We ran PET-OMat-S (machine-learned potential) on Y3Au2Pd3 (space group P-62m) and found that its B0 is 93 GPa. We ran MACE-MPA-0 (machine-learned potential) on Ti2PtNiGe2 (space group R3m) and found that its B0 is 149 GPa. We ran SevenNet-l3i5 (machine-learned potential) on SnY₂C (space group P6₃/mmc) and found that its B0 is 85 GPa. When BaSiOSe2 (space group P212121) is calculated with HSE06, the B0 is 20 GPa. We ran Hartree-Fock+SOC on IrKSe₂ (space group P3̄m1) and found that its B0 is 59 GPa. We ran PET-MAD-S 1.6 (machine-learned potential) on SrMgZnSb2 (space group Cmc21) and found that its B0 is 43 GPa. We ran PBEsol on Au₃Pd₃Mn₂ (space group Pmmm) and found that its B0 is 175 GPa. When ordered Cd₀.₈Zn₀.₂Se₀.₆S₀.₂Te₀.₂ (space group C2) (C2 site ordering, fraction of unlike pairs = 50%) is calculated with Stillinger-Weber (force field), the B0 is 55 GPa.